HgAgCsSe2 (space group #119) by PET-OMat-S+D3(BJ) (machine-learned potential) => lowest optical-branch frequency at the BZ center (negative for an imaginary mode) 30.86 cm-1
SnAgGe (space group F-43m), on the lattice of SnPtGe by GGA-PBEsol => lowest optical-branch frequency at the BZ center (negative for an imaginary mode) 130.6 cm-1
Zr2AgGa (space group P4/mmm) by GGA-PBEsol => lowest optical-branch frequency at the BZ center (negative for an imaginary mode) 106.9 cm-1, phonon-induced electrical resistivity parallel to the basal plane at 300 K 22.24 μΩ cm, 300 K lattice-scattering resistivity along c 46.29 μΩ cm, electron-phonon coupling constant λ 0.569, electronic MFP λe (T = 300 K) 4.627 nm
PbO2 (space group #141), (100)-plane biaxial strain: +3%, cell clamped out of plane by PET-MAD-S 1.6 (machine-learned potential) => lowest optical-branch frequency at the BZ center (negative for an imaginary mode) 81.55 cm-1
Zn2Cd3Se2Te3 (space group #44), (010) biaxial strain, ε = +1% by PET-OMat-S (machine-learned potential) => lowest optical-branch frequency at the BZ center (negative for an imaginary mode) 30.81 cm-1
Mg3BeS4 (space group R-3m) by r2SCAN+D4 => lowest optical-branch frequency at the BZ center (negative for an imaginary mode) -218.5 cm-1, one-third of the trace of the high-frequency dielectric tensor 5.492, orientationally averaged refractive index in the long-wavelength limit 2.344, optical birefringence (extraordinary minus ordinary) -0.024
1T-TaS2 (space group #164) by rVV10 => lowest optical-branch frequency at the BZ center (negative for an imaginary mode) 206.2 cm-1
stranskiite (Zn2CuAs2O8) by r²SCAN => lowest optical-branch frequency at the BZ center (negative for an imaginary mode) 96.11 cm-1
Al2S2Se (space group #44) by PET-OMAD-S+D3(BJ) (machine-learned potential) => lowest optical-branch frequency at the BZ center (negative for an imaginary mode) 98.29 cm-1, average κL at 300 K 9.343 W/(m·K), isotopically pure lattice thermal conductivity κ_pure at 300 K, averaged over x, y and z 9.626 W/(m·K)
Co5Ru (space group #65) by MACE-MPA-0 (machine-learned potential) => lowest optical-branch frequency at the BZ center (negative for an imaginary mode) 136.0 cm-1
dolomite-type BaB2SnO6, (0001)-plane biaxial strain: -1.5%, cell clamped out of plane by r²SCAN => lowest optical-branch frequency at the BZ center (negative for an imaginary mode) 97.01 cm-1, one-third of the trace of the high-frequency dielectric tensor 3.054, orientationally averaged refractive index in the long-wavelength limit 1.748, optical birefringence (extraordinary minus ordinary) -0.089
SrGeF6 (space group #225) by SevenNet-0 (machine-learned potential) => lowest optical-branch frequency at the BZ center (negative for an imaginary mode) -40.29 cm-1
SnCdBr6 (space group #148) by SevenNet-l3i5 (machine-learned potential) => lowest optical-branch frequency at the BZ center (negative for an imaginary mode) 27.69 cm-1
SnSrNa2Te4 (space group #121) by PET-MAD-S 1.6 (machine-learned potential) => lowest optical-branch frequency at the BZ center (negative for an imaginary mode) 39.57 cm-1
Pd2LaMg (space group #166) by MACE-MPA-0 (machine-learned potential) => lowest optical-branch frequency at the BZ center (negative for an imaginary mode) 79.61 cm-1
TaPt2SSe5 (space group P3m1) by rVV10 => lowest optical-branch frequency at the BZ center (negative for an imaginary mode) 20.87 cm-1